formula	symmetry	method	cell volume per atom [Å^3/atom]
FrCoBr₃	P6₃/mmc	r2SCAN+U+rVV10	31
CsTlGeSeS₂	C2/m	r2SCAN+rVV10	31